Computed values

Within r²SCAN, O at the Σ9 symmetric tilt GB in fcc Cu with boundary plane (114) and tilt axis [1-10] (interstitial site, solute coverage 0.92 atoms/nm²) (remark: a lower structure may exist) is found to have a d<sub>min</sub>(O-Cu) of 2.00 Å, a Q<sub>Bader</sub> of solute O of -1.14 e and a GB expansion along the plane normal, referenced to the clean GB of 0.09 Å.